Formula; Symmetry; Case; Method; Remark; Result
HfOs; Pm-3m; -; r2SCAN; -; DOS within ~0.2 eV of EF 0.143 states/eV per atom
SrIn2; P6/mmm; -; PBEsol; doubtful: it relaxed to a cell whose proportions differ from the given one's by over 8%; "DOS within ~0.2 eV of EF 0.516 states/eV per atom; ⟨vF⟩ 7.200 10⁵ m/s"
NbPt2S2Te4; P3m1, No. 156; -1% biaxial strain in the (0001) plane; LDA; -; DOS within ~0.2 eV of EF 0.558 states/eV per atom
Zn2Sb; P4/nmm, No. 129; -; PBE; -; DOS within ~0.2 eV of EF 0.442 states/eV per atom